First-principles data

We ran DFT-HSE06 on MgZr2O5 (Cmcm, No. 63) (temperature: 300) and found that its lattice thermal conductivity (LTC) along the highest-LTC direction, HSE06-BTE, 300 K is 10.16 W/m-K, its average isotopically pure lattice thermal conductivity at 300 K (BTE, HSE06) is 9.47 W/m-K, its fraction of the scattering of heat-carrying phonons arising from four-phonon (4ph) processes in an HSE06 Boltzmann transport calculation at 300 K is 7.9 %, its Λ_50 at 300 K (phonon BTE, HSE06) is 73.5 nm, its κ_L along a at 300 K (HSE06, BTE) is 10.16 W/m-K and its lattice thermal conductivity along the b axis at 300 K from the Boltzmann transport equation with HSE06 is 8.00 W/m-K.